Calculated properties

YIrC2 [Amm2]
functional: DFT-r2SCAN
bulk modulus B0: 173 GPa

BiNbZr3 [C2/m, no. 12]
functional: DFT-r2SCAN
absorptive part ε2 of the interband dielectric function averaged from 800 to 2500 nm: 41

AgMn2S4 [P2/m, no. 10]
functional: DFT-r2SCAN
mean Bader effective charge QB of Ag: 0.55 e
mean Bader effective charge QB of Mn: 1.35 e
mean Bader effective charge QB of S: -0.81 e

C10H10Cl2N2O2 [P2_1, no. 4]
functional: r2SCAN+rVV10
mean atomic volume: 10.6 Å³/atom

SiSr4Zn3 [Pmm2, no. 25]
functional: DFT-r2SCAN
per-atom electron population of the occupied Zn(3d) states: 10
zinc 3d band centre (filled states only, Fermi level at zero): -7.30 eV
per-atom electron population of the occupied Si(3p) states: 4.3
silicon 3p band centre (filled states only, Fermi level at zero): -1.56 eV

K4O4Po [P-1, no. 2]
functional: DFT-r2SCAN
mean atomic volume: 21.2 Å³/atom

Ba3Al10TiO20 [C2/m]
functional: DFT-r2SCAN
pressure derivative of the band gap: 15.8 meV/GPa
theoretical ∂Eg/∂(ln V): -2.11 eV
theoretical direct-gap volume deformation potential aV: -1.88 eV
bulk modulus: 133 GPa

K4NiAs2 [R-3m]
functional: r2SCAN+rVV10
energy separation to the next valence band of the same spin: 0.14 eV

LaIr2P2 [P4/nmm]
functional: DFT-r2SCAN
per-atom electron population of the occupied La(5d) states: 2.4
lanthanum 5d band centre (filled states only, Fermi level at zero): -3.29 eV
per-atom electron population of the occupied La(4f) states: 0.2
lanthanum 4f band centre (filled states only, Fermi level at zero): -2.18 eV
per-atom electron population of the occupied Ir(5d) states: 7.8
iridium 5d band centre (filled states only, Fermi level at zero): -3.60 eV

AsCsPb [R3m, no. 160]
functional: r2SCAN+rVV10
heat of formation: -0.48 eV atom⁻¹

Ag3AuLa [P2_1/m, no. 11]
functional: DFT-r2SCAN
ε″ (interband, 3 eV): 7.5
ε″ (interband, 5 eV): 6.3

BiSr3Zn [C2/m, no. 12]
functional: r2SCAN+rVV10
D(EF): 0.30 per eV per atom

Rb2US4 [I4/mmm]
functional: r2SCAN+rVV10 shifted to the HSE06 gap
long-wavelength refractive index: 2.57
high-frequency relative permittivity: 6.60
refractive index at 589 nm: 1.93
double refraction at long wavelengths: 0.238
birefringence Δn at 589 nm: 1.438
threshold energy for direct absorption of 1 per micrometer: 1.50 eV

BaSrInNbO6 [F-43m]
functional: DFT-r2SCAN
average Bader volume of Ba: 21.7 Å³
average Bader volume of Sr: 17.4 Å³
average Bader volume of In: 10.8 Å³
average Bader volume of Nb: 8.6 Å³
average Bader volume of O: 13.6 Å³

Mg3MnAu4 [P4/mmm]
functional: DFT-r2SCAN
absorption cross section per particle volume (C_abs/V) for a small sphere immersed in water, 400 to 700 nm: 15 μm²/μm³
absorption cross section per particle volume (C_abs/V) for a small sphere immersed in water, 700 to 1350 nm: 2.2 μm²/μm³

Hf2NiRh [P2_1/m, no. 11]
functional: DFT-r2SCAN
heat of formation: -0.69 eV atom⁻¹

LaPt2ScSn2 [P-3m1, no. 164]
functional: DFT-r2SCAN
unscreened intraband plasma energy: 3.91 eV
lowest principal unscreened plasma frequency: 3.57 eV
lowest plasmon excitation energy: 12.64 eV
solar-weighted absorptance of an optically thick sample: 51 %
T_vis of a 10 nm film: 30 %
hyperbolic window width: 0.00 eV

Sr2Ir5Ge4 [Fmmm]
functional: DFT-r2SCAN
D(EF): 0.38 per eV per atom

HfMn2Al5 [I4/mmm]
functional: DFT-r2SCAN
ε″ (interband, 0.5 eV): 52
ε″ (interband, 0.75 eV): 34
ε″ (interband, 1 eV): 33
ε″ (interband, 1.25 eV): 36
ε″ (interband, 1.5 eV): 26
ε″ (interband, 2 eV): 25

Cs2BeI5 [Cm]
functional: r2SCAN+rVV10
mean Bader effective charge QB of Cs: 0.82 e
mean Bader effective charge QB of Be: 1.62 e
mean Bader effective charge QB of I: -0.65 e

NbNiRh2 [P4/mmm, no. 123]
functional: DFT-r2SCAN
Nb-4d N(EF) per eV per Nb atom: 0.18
Ni-3d N(EF) per eV per Ni atom: 0.53
Rh-4d N(EF) per eV per Rh atom: 0.38

CoNi5Pt6 [Immm, no. 71]
functional: DFT-r2SCAN
product of resistivity and electron mean free path along the least favourable axis: 8.27 ×10⁻¹⁶ Ω m²
spin polarization P of the electric current: 45 %

Pb2VCl6 [R-3]
functional: r2SCAN+U+rVV10
heat of formation: -1.41 eV atom⁻¹

Au2Ga2HfZr [P-6m2, no. 187]
functional: DFT-r2SCAN
D(EF): 0.30 per eV per atom